Calculated properties

Within r2SCAN meta-GGA, interstitial carbon in the asymmetric Σ75 52.2° grain boundary (3 -4 0)/(2 -11 10) of body-centred cubic molybdenum (number 11 of 140 candidate sites, most stable first, ranked by a machine-learned force field, solute areal density 0.67 nm⁻²) is found to have a minimum C-Mo distance of 2.09 Å, a Bader charge on the carbon solute of -1.52 e and a carbon solute atomic volume from Voronoi tessellation of 10.1 Å^3.